Relaxed structures from a DFT study of a neutral S atom on C's site in clean diamond(001)-2×1

They can include metastable forms and reference structures, such as a clean host or a free molecule. Learned potentials proposed many of the starting structures, and made any amorphous part.

A slab (C223H16S), relaxed in r2SCAN+rVV10 with the first 48 atoms held:
240
Lattice="10.0618 0 0 0 10.0618 0 0 0 25" pbc="T T F"
H 1.184 0 6
H 3.847 0 6
H 6.215 0 6
H 8.878 0 6
H 1.184 2.515 6
H 3.847 2.515 6
H 6.215 2.515 6
H 8.878 2.515 6
H 1.184 5.031 6
H 3.847 5.031 6
H 6.215 5.031 6
H 8.878 5.031 6
H 1.184 7.546 6
H 3.847 7.546 6
H 6.215 7.546 6
H 8.878 7.546 6
C 0.8 0 7.01
C 4.231 0 7.01
C 5.831 0 7.01
C 9.262 0 7.01
C 0.8 2.515 7.01
C 4.231 2.515 7.01
C 5.831 2.515 7.01
C 9.262 2.515 7.01
C 0.8 5.031 7.01
C 4.231 5.031 7.01
C 5.831 5.031 7.01
C 9.262 5.031 7.01
C 0.8 7.546 7.01
C 4.231 7.546 7.01
C 5.831 7.546 7.01
C 9.262 7.546 7.01
C 1.258 1.258 7.785
C 3.773 1.258 7.785
C 6.289 1.258 7.785
C 8.804 1.258 7.785
C 1.258 3.773 7.785
C 3.773 3.773 7.785
C 6.289 3.773 7.785
C 8.804 3.773 7.785
C 1.258 6.289 7.785
C 3.773 6.289 7.785
C 6.289 6.289 7.785
C 8.804 6.289 7.785
C 1.258 8.804 7.785
C 3.773 8.804 7.785
C 6.289 8.804 7.785
C 8.804 8.804 7.785
C 2.516 1.258 8.624
C 7.546 1.258 8.624
C 2.516 3.773 8.624
C 7.546 3.773 8.624
C 2.516 6.289 8.624
C 7.546 6.289 8.624
C 2.516 8.804 8.624
C 7.546 8.804 8.624
C 0 1.258 8.781
C 5.031 1.258 8.781
C 0 3.773 8.781
C 5.031 3.773 8.781
C 0 6.289 8.781
C 5.031 6.289 8.781
C 0 8.804 8.781
C 5.031 8.804 8.781
C 2.516 0 9.547
C 7.546 0 9.547
C 2.516 2.516 9.547
C 7.546 2.516 9.547
C 2.516 5.031 9.547
C 7.546 5.031 9.547
C 2.516 7.546 9.547
C 7.546 7.546 9.547
C 0 0 9.633
C 5.031 0 9.633
C 0 2.516 9.633
C 5.031 2.516 9.633
C 0 5.031 9.633
C 5.031 5.031 9.633
C 0 7.546 9.633
C 5.031 7.546 9.633
C 1.269 0 10.481
C 3.763 0 10.481
C 6.299 0 10.481
C 8.793 0 10.481
C 1.269 2.516 10.481
C 3.763 2.516 10.481
C 6.299 2.516 10.481
C 8.793 2.516 10.481
C 1.269 5.031 10.481
C 3.763 5.031 10.481
C 6.299 5.031 10.481
C 8.793 5.031 10.481
C 1.269 7.546 10.481
C 3.763 7.546 10.481
C 6.299 7.546 10.481
C 8.793 7.546 10.481
C 1.27 1.258 11.37
C 3.761 1.258 11.37
C 6.301 1.258 11.37
C 8.791 1.258 11.37
C 1.27 3.773 11.37
C 3.761 3.773 11.37
C 6.301 3.773 11.371
C 8.791 3.773 11.37
C 1.27 6.288 11.37
C 3.761 6.288 11.37
C 6.301 6.288 11.37
C 8.791 6.288 11.37
C 1.27 8.804 11.369
C 3.761 8.804 11.37
C 6.301 8.804 11.37
C 8.791 8.804 11.37
C 0 1.258 12.258
C 2.516 1.259 12.26
C 5.031 1.259 12.26
C 7.546 1.259 12.26
C 0 3.773 12.259
C 2.516 3.773 12.26
C 5.031 3.773 12.261
C 7.546 3.773 12.261
C 0 6.288 12.258
C 2.516 6.288 12.26
C 5.031 6.288 12.26
C 7.546 6.288 12.26
C 0 8.804 12.258
C 2.517 8.804 12.26
C 5.031 8.804 12.26
C 7.545 8.804 12.261
C 2.516 0.001 13.142
C 7.545 0.002 13.143
C 2.517 2.516 13.144
C 7.545 2.516 13.144
C 2.517 5.03 13.144
C 7.545 5.03 13.144
C 2.516 7.545 13.142
C 7.545 7.544 13.143
C 0 0 13.153
C 5.031 0.001 13.155
C 0 2.516 13.154
C 5.031 2.516 13.158
C 0 5.031 13.154
C 5.031 5.03 13.158
C 0 7.546 13.153
C 5.031 7.545 13.155
C 1.277 0 14.035
C 3.754 0.002 14.038
C 6.308 0.003 14.04
C 8.784 0 14.037
C 1.279 2.515 14.038
C 3.754 2.517 14.043
C 6.308 2.517 14.044
C 8.784 2.516 14.038
C 1.279 5.031 14.038
C 3.754 5.03 14.043
C 6.308 5.029 14.044
C 8.784 5.031 14.038
C 1.277 7.547 14.035
C 3.754 7.544 14.038
C 6.308 7.543 14.04
C 8.784 7.546 14.037
C 1.277 1.256 14.924
C 3.754 1.261 14.932
C 6.307 1.263 14.935
C 8.783 1.257 14.925
C 1.279 3.773 14.928
C 3.755 3.773 14.935
C 6.308 3.773 14.936
C 8.784 3.773 14.926
C 1.277 6.29 14.924
C 3.754 6.286 14.932
C 6.307 6.284 14.935
C 8.783 6.289 14.925
C 1.278 8.804 14.923
C 3.753 8.804 14.922
C 6.312 8.804 14.922
C 8.784 8.804 14.924
C 0 1.257 15.743
C 0.001 3.773 15.744
C 0 6.289 15.743
C 0 8.804 15.742
C 5.035 8.804 15.732
C 5.03 1.267 15.763
C 5.03 3.773 15.762
C 5.03 6.279 15.763
C 2.513 1.252 15.89
C 7.548 1.258 15.896
C 2.518 3.773 15.899
C 7.549 3.773 15.897
C 2.513 6.294 15.89
C 7.548 6.288 15.896
C 2.514 8.804 15.89
C 7.549 8.804 15.893
C 0.001 -0.001 16.58
C 0.001 2.514 16.581
C 5.033 2.546 16.625
C 0.001 5.032 16.58
C 5.033 5.001 16.625
C 0.001 7.547 16.58
C 5.032 7.554 16.572
C 5.032 10.054 16.572
C 2.508 2.506 16.833
C 7.55 2.513 16.835
C 2.508 5.04 16.833
C 7.55 5.033 16.835
C 7.549 7.548 16.835
C 2.515 7.551 16.833
C 2.515 10.057 16.833
C 7.549 10.061 16.835
C 8.894 0 17.638
C 1.166 2.513 17.638
C 3.853 2.452 17.619
C 8.894 2.516 17.638
C 1.166 5.034 17.638
C 8.894 5.031 17.638
C 3.853 5.095 17.619
C 1.169 7.548 17.638
C 8.894 7.547 17.638
C 3.866 7.563 17.626
C 6.204 7.553 17.631
C 3.866 10.045 17.626
C 1.169 10.06 17.638
C 6.204 10.055 17.631
C 6.213 2.539 17.66
C 6.213 5.008 17.66
C 4.338 1.223 18.309
C 0.701 1.256 18.324
C 5.722 1.252 18.287
C 9.365 1.258 18.321
C 0.704 3.773 18.329
C 9.369 3.773 18.314
C 0.7 6.291 18.324
C 4.338 6.324 18.309
C 5.722 6.294 18.287
C 9.365 6.289 18.321
C 0.7 8.804 18.323
C 4.331 8.804 18.319
C 5.734 8.804 18.325
C 9.364 8.804 18.323
C 6.054 3.773 18.531
S 4.21 3.773 18.826

A slab (C223H16S), relaxed in r2SCAN+rVV10 with the first 48 atoms held:
240
Lattice="10.0618 0 0 0 10.0618 0 0 0 25" pbc="T T F"
H 1.184 0 6
H 3.847 0 6
H 6.215 0 6
H 8.878 0 6
H 1.184 2.515 6
H 3.847 2.515 6
H 6.215 2.515 6
H 8.878 2.515 6
H 1.184 5.031 6
H 3.847 5.031 6
H 6.215 5.031 6
H 8.878 5.031 6
H 1.184 7.546 6
H 3.847 7.546 6
H 6.215 7.546 6
H 8.878 7.546 6
C 0.8 0 7.01
C 4.231 0 7.01
C 5.831 0 7.01
C 9.262 0 7.01
C 0.8 2.515 7.01
C 4.231 2.515 7.01
C 5.831 2.515 7.01
C 9.262 2.515 7.01
C 0.8 5.031 7.01
C 4.231 5.031 7.01
C 5.831 5.031 7.01
C 9.262 5.031 7.01
C 0.8 7.546 7.01
C 4.231 7.546 7.01
C 5.831 7.546 7.01
C 9.262 7.546 7.01
C 1.258 1.258 7.785
C 3.773 1.258 7.785
C 6.289 1.258 7.785
C 8.804 1.258 7.785
C 1.258 3.773 7.785
C 3.773 3.773 7.785
C 6.289 3.773 7.785
C 8.804 3.773 7.785
C 1.258 6.289 7.785
C 3.773 6.289 7.785
C 6.289 6.289 7.785
C 8.804 6.289 7.785
C 1.258 8.804 7.785
C 3.773 8.804 7.785
C 6.289 8.804 7.785
C 8.804 8.804 7.785
C 2.516 1.258 8.624
C 7.546 1.258 8.624
C 2.516 3.773 8.624
C 7.546 3.773 8.624
C 2.516 6.289 8.624
C 7.546 6.289 8.624
C 2.516 8.804 8.624
C 7.546 8.804 8.624
C 0 1.258 8.781
C 5.031 1.258 8.781
C 0 3.773 8.781
C 5.031 3.773 8.781
C 0 6.289 8.781
C 5.031 6.289 8.781
C 0 8.804 8.781
C 5.031 8.804 8.781
C 2.516 0 9.547
C 7.546 0 9.547
C 2.516 2.515 9.547
C 7.546 2.515 9.546
C 2.516 5.031 9.547
C 7.546 5.031 9.547
C 2.516 7.546 9.547
C 7.546 7.546 9.547
C 0 0 9.633
C 5.031 0 9.633
C 0 2.515 9.633
C 5.031 2.515 9.633
C 0 5.031 9.633
C 5.031 5.031 9.633
C 0 7.546 9.633
C 5.031 7.546 9.633
C 1.269 0 10.481
C 3.762 0 10.481
C 6.299 0 10.481
C 8.793 0 10.48
C 1.269 2.515 10.481
C 3.762 2.516 10.481
C 6.299 2.515 10.481
C 8.793 2.515 10.48
C 1.269 5.031 10.481
C 3.762 5.031 10.481
C 6.299 5.031 10.481
C 8.793 5.031 10.48
C 1.27 7.546 10.481
C 3.762 7.546 10.482
C 6.299 7.546 10.481
C 8.793 7.546 10.48
C 1.271 1.258 11.37
C 3.761 1.258 11.371
C 6.3 1.258 11.37
C 8.792 1.258 11.369
C 1.271 3.773 11.37
C 3.761 3.773 11.371
C 6.3 3.773 11.37
C 8.792 3.773 11.369
C 1.271 6.289 11.371
C 3.761 6.288 11.371
C 6.3 6.289 11.37
C 8.792 6.289 11.369
C 1.271 8.804 11.37
C 3.761 8.804 11.371
C 6.3 8.804 11.37
C 8.792 8.804 11.369
C 0 1.257 12.258
C 2.516 1.258 12.261
C 5.03 1.258 12.261
C 7.546 1.258 12.258
C 0 3.774 12.258
C 2.516 3.773 12.261
C 5.03 3.773 12.261
C 7.546 3.773 12.258
C 0.001 6.289 12.258
C 2.517 6.289 12.262
C 5.03 6.289 12.261
C 7.546 6.289 12.259
C 0.001 8.803 12.258
C 2.517 8.804 12.262
C 5.03 8.804 12.261
C 7.546 8.804 12.259
C 2.516 0.001 13.145
C 7.546 -0.001 13.14
C 2.516 2.516 13.145
C 7.545 2.516 13.14
C 2.516 5.03 13.145
C 7.546 5.032 13.14
C 2.518 7.546 13.146
C 7.546 7.546 13.142
C -0.001 -0.001 13.152
C 5.031 0.001 13.157
C 5.031 2.516 13.157
C 10.061 2.516 13.153
C -0.001 5.032 13.153
C 5.031 5.03 13.157
C 0.001 7.546 13.154
C 5.031 7.546 13.158
C 3.753 0.002 14.045
C 6.309 -0.001 14.037
C 1.276 2.516 14.038
C 3.753 2.516 14.045
C 6.309 2.516 14.039
C 8.782 2.516 14.035
C 1.277 5.033 14.038
C 3.753 5.029 14.045
C 6.309 5.031 14.038
C 8.783 5.032 14.034
C 1.281 7.546 14.04
C 3.755 7.546 14.045
C 6.308 7.546 14.04
C 8.785 7.546 14.035
C 1.277 10.06 14.037
C 8.783 10.06 14.034
C 1.27 1.255 14.923
C 3.755 1.262 14.938
C 6.311 1.255 14.926
C 8.78 1.256 14.92
C 1.27 3.777 14.924
C 3.755 3.769 14.938
C 6.312 3.776 14.926
C 8.78 3.776 14.921
C 1.28 6.288 14.93
C 3.756 6.285 14.935
C 6.31 6.287 14.928
C 8.784 6.289 14.923
C 1.28 8.804 14.929
C 3.756 8.807 14.935
C 6.31 8.806 14.927
C 8.784 8.803 14.923
C 10.052 1.255 15.741
C 10.052 3.776 15.743
C 0.001 6.289 15.744
C 0.001 8.803 15.743
C 5.04 1.256 15.757
C 5.04 3.775 15.758
C 5.036 6.281 15.753
C 5.036 8.812 15.753
C 2.505 1.246 15.898
C 7.547 1.255 15.891
C 2.505 3.785 15.898
C 7.547 3.776 15.891
C 2.518 6.288 15.904
C 7.549 6.289 15.89
C 2.518 8.805 15.903
C 7.549 8.803 15.89
C 5.034 0.012 16.609
C 5.087 2.515 16.583
C 10.033 2.515 16.577
C 5.034 5.019 16.609
C 10.059 5.033 16.584
C 0.001 7.546 16.581
C 5.038 7.546 16.575
C 10.059 10.06 16.579
C 2.4 2.515 16.804
C 7.545 2.515 16.829
C 7.548 5.036 16.829
C 2.519 7.546 16.842
C 7.55 7.546 16.83
C 7.548 10.057 16.828
C 2.52 5.033 16.857
C 2.519 10.06 16.856
C 1.161 0.001 17.644
C 6.214 0.004 17.64
C 1.108 2.515 17.629
C 8.873 2.515 17.635
C 1.163 5.03 17.649
C 6.214 5.027 17.641
C 8.886 5.035 17.636
C 1.167 7.546 17.641
C 3.873 7.546 17.63
C 6.207 7.546 17.625
C 8.893 7.546 17.633
C 8.888 10.058 17.631
C 6.224 2.516 17.663
C 3.886 5.043 17.66
C 3.885 10.05 17.66
S 3.859 2.516 17.855
C 0.676 1.256 18.327
C 9.343 1.254 18.318
C 0.677 3.774 18.328
C 9.342 3.776 18.318
C 0.693 6.29 18.329
C 4.347 6.307 18.312
C 5.742 6.295 18.316
C 9.358 6.291 18.323
C 0.691 8.804 18.327
C 4.347 8.786 18.311
C 5.742 8.798 18.315
C 9.36 8.803 18.321
C 5.84 1.24 18.411
C 5.84 3.791 18.412
C 4.324 1.121 18.617
C 4.324 3.91 18.617

A slab (C223H16S), relaxed in r2SCAN+rVV10 with the first 48 atoms held:
240
Lattice="10.0618 0 0 0 10.0618 0 0 0 25" pbc="T T F"
H 1.184 0 6
H 3.847 0 6
H 6.215 0 6
H 8.878 0 6
H 1.184 2.515 6
H 3.847 2.515 6
H 6.215 2.515 6
H 8.878 2.515 6
H 1.184 5.031 6
H 3.847 5.031 6
H 6.215 5.031 6
H 8.878 5.031 6
H 1.184 7.546 6
H 3.847 7.546 6
H 6.215 7.546 6
H 8.878 7.546 6
C 0.8 0 7.01
C 4.231 0 7.01
C 5.831 0 7.01
C 9.262 0 7.01
C 0.8 2.515 7.01
C 4.231 2.515 7.01
C 5.831 2.515 7.01
C 9.262 2.515 7.01
C 0.8 5.031 7.01
C 4.231 5.031 7.01
C 5.831 5.031 7.01
C 9.262 5.031 7.01
C 0.8 7.546 7.01
C 4.231 7.546 7.01
C 5.831 7.546 7.01
C 9.262 7.546 7.01
C 1.258 1.258 7.785
C 3.773 1.258 7.785
C 6.289 1.258 7.785
C 8.804 1.258 7.785
C 1.258 3.773 7.785
C 3.773 3.773 7.785
C 6.289 3.773 7.785
C 8.804 3.773 7.785
C 1.258 6.289 7.785
C 3.773 6.289 7.785
C 6.289 6.289 7.785
C 8.804 6.289 7.785
C 1.258 8.804 7.785
C 3.773 8.804 7.785
C 6.289 8.804 7.785
C 8.804 8.804 7.785
C 2.515 1.258 8.624
C 7.546 1.258 8.624
C 2.515 3.773 8.624
C 7.546 3.773 8.624
C 2.515 6.289 8.624
C 7.546 6.289 8.624
C 2.515 8.804 8.624
C 7.546 8.804 8.624
C 0 1.258 8.781
C 5.031 1.258 8.781
C 0 3.773 8.781
C 5.031 3.773 8.781
C 0 6.289 8.781
C 5.031 6.289 8.781
C 0 8.804 8.781
C 5.031 8.804 8.781
C 2.515 0 9.547
C 7.546 0 9.547
C 2.515 2.515 9.547
C 7.546 2.515 9.547
C 2.515 5.031 9.547
C 7.546 5.031 9.547
C 2.515 7.546 9.546
C 7.546 7.546 9.546
C 0 0 9.633
C 5.031 0 9.633
C 0 2.515 9.633
C 5.031 2.515 9.633
C 0 5.031 9.633
C 5.031 5.031 9.633
C 0 7.546 9.633
C 5.031 7.546 9.633
C 1.269 0 10.481
C 3.762 0 10.481
C 6.3 0 10.481
C 8.793 0 10.481
C 1.269 2.515 10.481
C 3.762 2.515 10.481
C 6.299 2.515 10.481
C 8.793 2.515 10.481
C 1.269 5.031 10.481
C 3.762 5.031 10.481
C 6.3 5.031 10.481
C 8.793 5.031 10.481
C 1.269 7.546 10.48
C 3.762 7.546 10.48
C 6.3 7.546 10.48
C 8.793 7.546 10.48
C 1.27 1.258 11.37
C 3.761 1.258 11.37
C 6.301 1.258 11.37
C 8.791 1.258 11.37
C 1.27 3.773 11.37
C 3.761 3.773 11.37
C 6.301 3.773 11.37
C 8.791 3.773 11.37
C 1.27 6.289 11.37
C 3.761 6.289 11.37
C 6.301 6.289 11.369
C 8.791 6.289 11.369
C 1.27 8.804 11.37
C 3.761 8.804 11.37
C 6.301 8.804 11.369
C 8.791 8.804 11.369
C 0 1.257 12.26
C 2.515 1.257 12.261
C 5.031 1.257 12.26
C 7.546 1.258 12.261
C 0 3.774 12.26
C 2.515 3.774 12.261
C 5.031 3.774 12.26
C 7.546 3.773 12.261
C 0 6.29 12.258
C 2.515 6.29 12.26
C 5.031 6.29 12.258
C 7.546 6.288 12.26
C 0 8.803 12.258
C 2.515 8.803 12.26
C 5.031 8.803 12.258
C 7.546 8.805 12.26
C 2.515 0 13.143
C 7.546 0.002 13.144
C 2.515 2.515 13.145
C 7.546 2.515 13.145
C 2.516 5.031 13.143
C 7.546 5.029 13.144
C 2.515 7.546 13.145
C 7.546 7.546 13.141
C 5.033 2.515 13.157
C 10.06 2.515 13.157
C 5.034 5.033 13.153
C 10.059 5.033 13.153
C 0 7.546 13.154
C 5.031 7.546 13.154
C 5.034 10.06 13.153
C 10.059 10.06 13.153
C 6.308 0 14.04
C 8.785 0 14.04
C 1.279 2.515 14.042
C 3.752 2.515 14.042
C 6.308 2.515 14.043
C 8.785 2.515 14.043
C 1.273 5.039 14.036
C 3.758 5.039 14.036
C 6.308 5.031 14.04
C 8.785 5.031 14.04
C 1.278 7.546 14.041
C 3.753 7.546 14.041
C 6.308 7.546 14.036
C 8.785 7.546 14.036
C 1.273 10.054 14.036
C 3.758 10.054 14.036
C 1.26 1.248 14.923
C 3.771 1.249 14.923
C 6.31 1.258 14.932
C 8.782 1.258 14.932
C 1.26 3.782 14.923
C 3.771 3.782 14.923
C 6.31 3.773 14.932
C 8.782 3.773 14.932
C 1.276 6.292 14.933
C 3.755 6.292 14.933
C 6.309 6.289 14.924
C 8.784 6.29 14.924
C 1.276 8.801 14.933
C 3.755 8.801 14.933
C 6.309 8.803 14.924
C 8.784 8.803 14.925
C 5.033 6.288 15.748
C 10.06 6.288 15.747
C 5.033 8.805 15.748
C 10.06 8.805 15.748
C 5.038 1.257 15.767
C 10.055 1.256 15.767
C 5.038 3.774 15.766
C 10.055 3.774 15.766
C 2.516 3.875 15.85
C 2.515 1.155 15.85
C 7.546 1.256 15.896
C 7.546 3.775 15.896
C 2.516 6.302 15.91
C 7.546 6.291 15.886
C 2.515 8.791 15.91
C 7.546 8.802 15.887
C 5.065 2.516 16.622
C 10.028 2.515 16.622
C 5.038 5.033 16.598
C 10.055 5.033 16.597
C 5.035 7.546 16.58
C 10.058 7.546 16.58
C 5.038 10.06 16.598
C 10.055 10.06 16.599
C 7.546 2.515 16.834
C 7.546 5.042 16.825
C 7.546 7.546 16.826
C 7.547 10.051 16.826
C 2.516 5.062 16.871
C 2.515 7.546 16.853
C 2.515 10.03 16.871
S 2.515 2.515 16.976
C 6.217 5.037 17.632
C 8.875 5.038 17.632
C 1.154 7.546 17.643
C 3.877 7.546 17.643
C 6.205 7.546 17.626
C 8.888 7.546 17.626
C 6.218 10.055 17.632
C 8.875 10.056 17.633
C 1.135 0.003 17.666
C 3.895 0.003 17.665
C 6.238 2.516 17.661
C 8.855 2.514 17.661
C 1.136 5.028 17.664
C 3.896 5.028 17.665
C 1.003 2.513 17.802
C 4.028 2.516 17.802
C 0.675 6.295 18.33
C 4.357 6.295 18.33
C 5.745 6.295 18.318
C 9.347 6.295 18.318
C 0.674 8.797 18.33
C 4.356 8.797 18.33
C 5.745 8.798 18.318
C 9.348 8.798 18.318
C 5.804 1.238 18.359
C 9.286 1.238 18.364
C 5.806 3.793 18.362
C 9.289 3.793 18.356
C 0.641 1.221 18.461
C 4.393 1.222 18.454
C 0.638 3.809 18.452
C 4.391 3.81 18.458

A slab (C223H16S), relaxed in r2SCAN+rVV10 with the first 48 atoms held:
240
Lattice="10.0618 0 0 0 10.0618 0 0 0 25" pbc="T T F"
H 1.184 0 6
H 3.847 0 6
H 6.215 0 6
H 8.878 0 6
H 1.184 2.515 6
H 3.847 2.515 6
H 6.215 2.515 6
H 8.878 2.515 6
H 1.184 5.031 6
H 3.847 5.031 6
H 6.215 5.031 6
H 8.878 5.031 6
H 1.184 7.546 6
H 3.847 7.546 6
H 6.215 7.546 6
H 8.878 7.546 6
C 0.8 0 7.01
C 4.231 0 7.01
C 5.831 0 7.01
C 9.262 0 7.01
C 0.8 2.515 7.01
C 4.231 2.515 7.01
C 5.831 2.515 7.01
C 9.262 2.515 7.01
C 0.8 5.031 7.01
C 4.231 5.031 7.01
C 5.831 5.031 7.01
C 9.262 5.031 7.01
C 0.8 7.546 7.01
C 4.231 7.546 7.01
C 5.831 7.546 7.01
C 9.262 7.546 7.01
C 1.258 1.258 7.785
C 3.773 1.258 7.785
C 6.289 1.258 7.785
C 8.804 1.258 7.785
C 1.258 3.773 7.785
C 3.773 3.773 7.785
C 6.289 3.773 7.785
C 8.804 3.773 7.785
C 1.258 6.289 7.785
C 3.773 6.289 7.785
C 6.289 6.289 7.785
C 8.804 6.289 7.785
C 1.258 8.804 7.785
C 3.773 8.804 7.785
C 6.289 8.804 7.785
C 8.804 8.804 7.785
C 2.515 1.258 8.624
C 7.546 1.258 8.624
C 2.515 3.773 8.624
C 7.546 3.773 8.624
C 2.515 6.289 8.624
C 7.546 6.289 8.624
C 2.515 8.804 8.624
C 7.546 8.804 8.624
C 0 1.258 8.781
C 5.031 1.258 8.781
C 0 3.773 8.781
C 5.031 3.773 8.781
C 0 6.289 8.781
C 5.031 6.289 8.781
C 0 8.804 8.781
C 5.031 8.804 8.781
C 2.515 0 9.547
C 7.546 0 9.547
C 2.515 2.515 9.547
C 7.546 2.515 9.547
C 2.515 5.031 9.547
C 7.546 5.031 9.547
C 2.515 7.546 9.546
C 7.547 7.546 9.546
C 0 0 9.633
C 5.031 0 9.633
C 0 2.515 9.633
C 5.031 2.515 9.633
C 0 5.03 9.633
C 5.031 5.031 9.633
C 0 7.546 9.632
C 5.031 7.546 9.633
C 1.268 0 10.481
C 3.762 0 10.481
C 6.3 0 10.481
C 8.793 0 10.481
C 1.268 2.515 10.481
C 3.762 2.515 10.481
C 6.299 2.515 10.481
C 8.793 2.515 10.481
C 1.268 5.031 10.481
C 3.762 5.031 10.481
C 6.3 5.031 10.481
C 8.793 5.031 10.481
C 1.268 7.546 10.48
C 3.762 7.546 10.48
C 6.3 7.546 10.48
C 8.794 7.546 10.48
C 1.27 1.258 11.371
C 3.761 1.258 11.371
C 6.301 1.258 11.371
C 8.792 1.258 11.371
C 1.27 3.773 11.371
C 3.761 3.773 11.371
C 6.301 3.773 11.371
C 8.792 3.773 11.371
C 1.269 6.289 11.369
C 3.76 6.289 11.37
C 6.301 6.289 11.37
C 8.793 6.289 11.369
C 1.269 8.804 11.369
C 3.76 8.804 11.37
C 6.301 8.804 11.37
C 8.793 8.804 11.369
C 0 1.258 12.261
C 2.515 1.258 12.261
C 5.031 1.257 12.261
C 7.547 1.258 12.261
C 0 3.773 12.261
C 2.515 3.773 12.261
C 5.031 3.774 12.261
C 7.547 3.773 12.261
C 0 6.289 12.26
C 2.514 6.29 12.258
C 5.031 6.289 12.259
C 7.548 6.29 12.258
C 0 8.804 12.26
C 2.514 8.803 12.258
C 5.031 8.803 12.259
C 7.548 8.803 12.258
C 2.514 2.515 13.145
C 7.548 2.515 13.145
C 2.512 5.033 13.141
C 7.55 5.033 13.141
C 2.514 7.546 13.141
C 7.548 7.546 13.141
C 2.512 10.06 13.141
C 7.55 10.06 13.141
C 0 0 13.157
C 5.031 -0.001 13.155
C 0 2.515 13.158
C 5.031 2.515 13.159
C 0 5.03 13.157
C 5.031 5.032 13.155
C 0 7.546 13.155
C 5.031 7.546 13.155
C 1.278 -0.001 14.041
C 8.784 -0.001 14.041
C 1.278 2.515 14.044
C 3.752 2.515 14.043
C 6.309 2.515 14.043
C 8.783 2.515 14.044
C 1.278 5.032 14.041
C 3.746 5.039 14.035
C 6.316 5.039 14.035
C 8.784 5.032 14.041
C 1.278 7.546 14.039
C 3.75 7.546 14.037
C 6.312 7.546 14.037
C 8.784 7.546 14.039
C 3.746 10.054 14.035
C 6.316 10.054 14.035
C 3.736 1.249 14.926
C 6.325 1.249 14.926
C 1.277 1.257 14.932
C 8.785 1.257 14.932
C 1.277 3.774 14.932
C 3.736 3.782 14.926
C 6.325 3.782 14.926
C 8.785 3.774 14.932
C 1.278 6.289 14.929
C 3.749 6.293 14.928
C 6.313 6.293 14.928
C 8.784 6.289 14.929
C 1.278 8.803 14.929
C 3.749 8.8 14.928
C 6.313 8.8 14.928
C 8.784 8.803 14.929
C 5.031 1.162 15.711
C 0 1.257 15.748
C 0 3.774 15.748
C 5.031 3.869 15.711
C 0 6.289 15.745
C 5.031 6.305 15.744
C 0 8.804 15.745
C 5.031 8.788 15.744
C 2.508 1.253 15.916
C 7.554 1.253 15.916
C 2.508 3.778 15.916
C 7.554 3.778 15.916
C 2.513 6.291 15.9
C 7.549 6.291 15.901
C 2.513 8.802 15.9
C 7.549 8.802 15.901
C 0 2.515 16.587
C 0 5.033 16.585
C 5.031 5.077 16.6
C 0 7.546 16.582
C 5.031 7.546 16.575
C 5.031 10.016 16.6
C 0 10.06 16.585
S 5.031 2.515 16.759
C 2.516 5.037 16.85
C 7.545 5.037 16.85
C 2.516 7.546 16.843
C 7.546 7.546 16.843
C 2.516 10.056 16.85
C 7.545 10.056 16.85
C 2.477 2.515 16.873
C 7.584 2.515 16.873
C 1.144 2.515 17.648
C 8.918 2.515 17.648
C 1.165 5.033 17.648
C 3.868 5.033 17.646
C 6.194 5.033 17.646
C 8.897 5.033 17.648
C 1.166 7.546 17.644
C 3.869 7.546 17.63
C 6.193 7.546 17.63
C 8.896 7.546 17.644
C 1.165 10.06 17.648
C 3.868 10.059 17.646
C 6.194 10.059 17.646
C 8.897 10.06 17.648
C 3.732 2.516 17.836
C 6.33 2.516 17.836
C 0.688 1.253 18.331
C 9.374 1.253 18.331
C 0.688 3.777 18.331
C 9.374 3.777 18.331
C 0.688 6.291 18.325
C 4.338 6.3 18.324
C 5.724 6.3 18.324
C 9.374 6.291 18.325
C 0.688 8.802 18.325
C 4.338 8.793 18.324
C 5.724 8.793 18.324
C 9.374 8.802 18.325
C 4.288 1.219 18.435
C 5.774 1.219 18.435
C 4.287 3.812 18.435
C 5.774 3.812 18.435
